r2SCAN+rVV10 run on Fm-3m Au(100) on I41/a BaMoO4(001) finished: minimum distance across the interface d_min = 2.56 Å, interface dipole potential = 0.796 eV
r2SCAN+rVV10 run on TiC(100) on top of NiO(100) finished: minimum distance across the interface d_min = 2.10 Å, interface dipole potential = 0.768 eV
r2SCAN+rVV10 run on ScGe₂(010) on top of CuSbS₂(001) finished: minimum distance across the interface d_min = 2.42 Å, interface dipole potential = -1.61 eV
r2SCAN+rVV10 run on A15 W(100) on top of Ag₂BaSnS₄(001) finished: minimum distance across the interface d_min = 2.39 Å, interface dipole potential = 0.584 eV
r2SCAN+rVV10 run on P63/mmc Zr(0001) on Pnma LaFeO3(110) finished: minimum distance across the interface d_min = 2.06 Å, interface dipole potential = 1.04 eV
r2SCAN+rVV10 run on TiSi₂(010) (Cmcm) on top of BAsO₄(100), lattice match 2 finished: minimum distance across the interface d_min = 1.81 Å, interface dipole potential = -3.07 eV
r2SCAN+rVV10 run on P63/mmc Ti(10-10) on Pmn21 Cu2CdGeS4(010) finished: minimum distance across the interface d_min = 2.31 Å, interface dipole potential = -1.13 eV
r2SCAN+rVV10 run on Cu₃Au(111) on top of CaAl₄O₇(100) finished: minimum distance across the interface d_min = 1.92 Å, interface dipole potential = 1.46 eV
r2SCAN+rVV10 run on P-3m1 Sb2Te(0001) on Pca21 Bi2MoO6(100) finished: minimum distance across the interface d_min = 2.08 Å, interface dipole potential = -0.490 eV
r2SCAN+rVV10 run on Lu(10-11) on top of MgWO₄(010) finished: minimum distance across the interface d_min = 2.07 Å, interface dipole potential = -0.0267 eV
r2SCAN+rVV10 run on Pm-3n V3Sn(110) on I23 Bi12GeO20(110) finished: minimum distance across the interface d_min = 1.78 Å, interface dipole potential = 0.392 eV
r2SCAN+rVV10 run on Au(111) on top of TlInSe₂(110) finished: minimum distance across the interface d_min = 2.79 Å, interface dipole potential = 1.20 eV
r2SCAN+rVV10 run on Ac(111) on top of AlF₃(01-12), lattice match 3 finished: minimum distance across the interface d_min = 2.56 Å, interface dipole potential = -2.59 eV
r2SCAN+rVV10 run on P-3m1 PtSe2(0001) on R-3m Sb2Te2Se(0001) finished: minimum distance across the interface d_min = 3.48 Å, interface dipole potential = 0.264 eV
r2SCAN+rVV10 run on Rb₂Se₃(010) on top of SrBi₂Ta₂O₉(100) finished: minimum distance across the interface d_min = 2.70 Å, interface dipole potential = -3.46 eV
r2SCAN+rVV10 run on I4/mcm W5Si3(110) on F-43m CdSe(110) finished: minimum distance across the interface d_min = 2.41 Å, interface dipole potential = 0.134 eV
r2SCAN+rVV10 run on Zr₅Al₃C(0001) on top of Ag₂BaSnS₄(010), lattice match 2 finished: minimum distance across the interface d_min = 2.28 Å, interface dipole potential = -1.62 eV
r2SCAN+rVV10 run on CoPt(001) on top of RuAs₂(101) finished: minimum distance across the interface d_min = 2.35 Å, interface dipole potential = -0.357 eV
r2SCAN+rVV10 run on FePd(100) on top of Mg₂Ge(110), lattice match 2 finished: minimum distance across the interface d_min = 2.62 Å, interface dipole potential = 0.582 eV
r2SCAN+rVV10 run on TiSi₂(021) (Cmcm) on top of YScO₃(100) finished: minimum distance across the interface d_min = 1.73 Å, interface dipole potential = 1.97 eV
r2SCAN+rVV10 run on LuTaO₄(010) on top of Y₃Al₅O₁₂(110) finished: minimum distance across the interface d_min = 1.78 Å
r2SCAN+rVV10 run on YH₂(110) on top of HfSiO₄(101) finished: minimum distance across the interface d_min = 1.94 Å, interface dipole potential = -0.545 eV
r2SCAN+rVV10 run on R-3m PtTe(0001) on Fd-3m Ge(111) finished: minimum distance across the interface d_min = 2.69 Å, interface dipole potential = 0.521 eV
r2SCAN+rVV10 run on P63/mmc Ti2InN(0001) on I4/mmm Nd2O2Te(103) finished: minimum distance across the interface d_min = 2.03 Å, interface dipole potential = 2.37 eV